Calculated properties

When an In atom (neighbours O at 2.14, 2.14, 2.15, 2.17 and 2.25 Å; nearest metal In at 3.19 Å; 4.31 Å from the defect) at an O vacancy holding one H (charge 0; as H on metal; the missing O was bonded to 1 In, 1 Ga and 1 Zn; nearest metals Ga at 1.8 Å, In at 2.0 Å, Zn at 2.5 Å, Zn at 2.8 Å and Ga at 3.6 Å) in amorphous InGaZnO4 is calculated with DFT-r2SCAN (remark: not checked against measurements; a learned potential made the glass; it may ionize in a larger cell; this method's Ga and In couplings were 30 to 70% too small in two measured radicals; the isotropic part lacks core polarization; this form is never the stable one in HSE06), the isotropic hyperfine constant A_iso of ¹¹⁵In is 104 MHz, the ¹¹⁵In hyperfine coupling tensor principal component (smallest in magnitude) is 103 MHz, the intermediate-magnitude principal value of the ¹¹⁵In hyperfine tensor is 103 MHz and the ¹¹⁵In A-tensor principal value (largest by absolute value) is 106 MHz.